crystal	symmetry	method	remark	result
TaPd	Pmma	GGA-PBEsol	-	D_calc 15.09 g/cm^3; average nearest-neighbor distance 2.773 Å; lattice parameter along the a axis 4.578 Å; lattice parameter b 2.773 Å; unit cell dimension c 4.983 Å; mean Ta-site bond distance (CN = 12) 2.824 Å
GaB3As3Sb	P3m1	B3PW91	-	calculated lowest direct bandgap 1.442 eV
MgSc2Hf	P4/mmm	rVV10	-	calculated E_gap 0.00 eV
ScAuO2	R-3m	DFT-LDA	doubtful	CBM effective mass 0.63 m_0